Simulation summary

Au₂PdSn₃ (R3̄c) was studied in PBE, where its density of states N(E) averaged over approximately EF ± 0.4 eV equals 0.364 states/eV per atom.